Calculated properties

crystal & symmetry & method & remark & KRuS₃–KFeS₃ mixing energy (R3̄m endmembers as reference) [meV per atom] \\
\hline
K₂FeRuS₆ & R3m & MS2 & doubtful: it includes the strain energy of another functional's geometry & -1.988 \\